Calculated properties

[DFT-LDA] triclinic BrCl3O4Pb4Sr2 (P1, #1): energy of mixing from SrPb2O2Cl2 and SrPb2O2Br2 in the C2/m structure = 1.110 meV/atom